| crystal | system | theory | remark | Hf 4f7/2 XPS binding energy referred to the vacuum level of the surface before adsorption and calibrated to a single measured peak [eV] |
|---|---|---|---|---|
| dehydrated a-SiO₂ surface carrying free OH groups (1.4 per nm²) alongside strained, exposed Si atoms | Hf atom (bonded to 4 N, and to O of the surface) of intact adsorbed Hf(NEtMe)4, at a coverage of 0.69/nm² | PBEsol ΔSCF on r²SCAN+rVV10 geometries | its lab check passed, but had no case like this; one small patch, and a learned potential made the glass; the surface is metastable, as it has a lower form; its calibration, in a metal, may not carry over; at best metastable, as a reacted form is lower; less sure for a transition metal in a compound | 21.22 |
| surface-hydroxylated m-HfO₂(1̄11) (2.3 OH_t and 2.3 OH_br per nm²) | surface Hf atom (bonded to 6 O, and to Co of the adsorbate; 1.6 Å below the adsorbate-free surface's top heavy atom) beside intact adsorbed CoCp(CO)2, at a coverage of 0.76/nm² | PBEsol ΔSCF on r²SCAN+rVV10 geometries | its lab check passed, but had no case like this; its calibration, in a metal, may not carry over; a bond of the surface opens; less sure, as electrons probably drifted into a level that the hole pulls down; less sure for a transition metal in a compound | 21.03 |